Simulation summary

With r2SCAN meta-GGA, we obtain for a (110)-oriented orthorhombic La2AgAs surface [Cmcm] (8.0 Å thin film) a work function of 2.66 eV.
Calculations on a (11-20)-oriented trigonal CoPtNi2Si5 surface [P3m1] (7.5 Å thin film) with HSE06 hybrid DFT yield a calculated energy gap of 0.00 eV.
Calculations on a (100)-oriented tetragonal Hg2ZnTe3 surface [I-4m2] (9.0 Å thin film) with GGA-PBEsol yield a CBM depth below vacuum of 4.09 eV.
Calculations on a neutral B interstitial in Y2Rh3Si [R-3m] (24-atom cell, from the pure elements) with PET-OMAD-S (machine-learned potential) yield an E_f of 1.32 eV.
Calculations on an antimony substitutional on tellurium (site 1 of 4) in rhombohedral Cd4ZnSTe4 [R3m] (1 of 16 replaced) with r2SCAN meta-GGA (remark: doubtful: the moment doesn't fit the electron count, so bands are partly filled on this k-mesh) yield a M_tot per cell of 0.556 Bohr magnetons and a highest spin moment of any atom of 0.157 Bohr magnetons.
Calculations on a (100)-oriented tetragonal GaAl4As2Sb3 surface [I-4m2] (8.4 Å thin film) with r2SCAN meta-GGA yield a specific surface energy of 0.66 J/m^2.
With GGA-PBEsol, we obtain for a silver substitutional on magnesium in pyrite-type MgO2 (1 of 16 replaced) a substitution energy E_sub of 6.38 eV.
Calculations on NbW2Mo5 [I4/mmm] with r²SCAN+SOC yield a density of electronic states g(E) within roughly 0.4 eV on either side of the Fermi level of 0.464 states/eV per atom.
With WC, we obtain for hexagonal HfAu2Al [P63/mmc] a density of electronic states g(E) within roughly 0.2 eV on either side of the Fermi level of 0.451 states/eV per atom.
With r2SCAN meta-GGA, we obtain for a film with its surfaces parallel to the (110) planes of CV2 (t ≈ 7 Å, outermost V atoms replaced with Cr) (remark: doubtful) a magnetic moment per atom of 0.33 μB/atom.
Calculations on the (10-10) surface of MgCuAs [P63mc] (14.2 Å film) with HSEsol yield a calculated energy gap of 0.00 eV.
Calculations on a neutral vacant hafnium site (3-fold site) in rhombohedral Hf4C3S [R-3m] (32-atom simulation cell) with HSE06 hybrid DFT yield a density of electronic states g(E) within roughly 0.4 eV on either side of the Fermi level of 0.105 states/eV per atom.
Calculations on In7GaAs6Sb2 [Pm] with DFT-LDA (remark: doubtful: it includes the strain energy of another functional's geometry) yield a formation energy per atom of -0.16 eV/atom.
With r2SCAN meta-GGA, we obtain for a neutral vacant astatine site in rhombohedral Sr2CuO2At [R-3m] (42-atom simulation cell) an average nearest-neighbor outward relaxation at the defect site of -0.022 Å and a maximum atomic displacement in the host lattice of 0.051 Å.
Calculations on rhombohedral Sc2Hf2Zr [R-3m] with HISS yield a density of electronic states g(E) within roughly 0.2 eV on either side of the Fermi level of 1.060 states/eV per atom.
With r2SCAN meta-GGA, we obtain for tetragonal Ta2V [P4/mmm] a bulk elastic modulus of 196 GPa.
Calculations on a neutral copper antisite on the rhodium site in tetragonal ScRhCuSi2 [I-4m2] (25-atom simulation cell) with HSE06 hybrid DFT yield a density of electronic states g(E) within roughly 0.4 eV on either side of the Fermi level of 0.395 states/eV per atom.
Calculations on a neutral chromium antisite on the titanium site (site 4 of 4) in trigonal Ti4Cr2C3N3 [P3m1] (48-atom simulation cell) with HSE03 yield a M_tot per cell of 23.86 Bohr magnetons and a highest spin moment of any atom of 2.621 Bohr magnetons.
Calculations on monoclinic Co2Ni8Zn [C2/m] with GGA-PBEsol yield a polycrystalline P-wave velocity of 6.202 km/s, a transverse elastic wave velocity in the polycrystal of 3.342 km/s and an elastic-constant Debye temperature T_D of 506.1 K.
With GGA-PBEsol, we obtain for chalcopyrite CdSiAs2 [I-42d] a conduction-band effective mass of 0.05 m_e.
With WC, we obtain for rhombohedral Hf3ZrN3 [R3m] a density of electronic states g(E) within roughly 0.4 eV on either side of the Fermi level of 0.437 states/eV per atom.
With DFT-LDA, we obtain for tetragonal ScZrTaO6 [P42nm] a calculated energy gap of 3.26 eV.
With DFT-LDA, we obtain for a (11-20)-oriented rhombohedral CoPtNiAl surface [R3m] (8.1 Å thin film) a work function of 4.92 eV.
With GGA-PBEsol, we obtain for Mn2PtNi6 [C2/m] a density of electronic states g(E) within roughly 0.4 eV on either side of the Fermi level of 1.392 states/eV per atom, a DOS spin polarization near E_F of -3.45 % and a highest spin moment of any atom of 3.081 Bohr magnetons.
With PBEsol+DMFT, we obtain for rhombohedral Mn4Si3Ge [R3] a largest persistent d-electron local moment in the paramagnet of 0.776 Bohr magnetons, a max. d-shell μ_inst of 2.015 Bohr magnetons and a quasiparticle mass enhancement factor m*/m_b of 1.900.
With GGA-PBEsol, we obtain for a (100)-oriented tetragonal InGa2As2Sb surface [I-4m2] (8.4 Å thin film) a CBM depth below vacuum of 4.09 eV.
Calculations on the (10-10) surface of Ba2NiF6 [P-3m1] (9.9 Å film) with r²SCAN+rVV10 yield a specific surface energy of 0.86 J/m^2.
With optB86b-vdW, we obtain for a germanium substitutional on tin in cubic Ag7Sn [Fm-3m] (1 of 4 replaced) (remark: doubtful) a density of electronic states g(E) within roughly 0.4 eV on either side of the Fermi level of 0.302 states/eV per atom.
Calculations on a (100)-oriented tetragonal Nb2Pd surface [I4/mcm] (6.3 Å thin film) with GGA-PBEsol yield a density of electronic states g(E) within roughly 0.2 eV on either side of the Fermi level of 1.166 states/eV per atom.
With HSE06 hybrid DFT, we obtain for a (010)-oriented monoclinic Y6Sb5Se surface [C2/m] (19.2 Å thin film) a calculated energy gap of 0.00 eV.
Calculations on a (110)-oriented tetragonal CaYPt2 surface [P4/mmm] (9.8 Å thin film) with vdW-DF-C09 yield a density of electronic states g(E) within roughly 0.2 eV on either side of the Fermi level of 0.512 states/eV per atom.
With mTASK, we obtain for trigonal Cd3S2Te [P3m1] a calculated energy gap of 1.44 eV.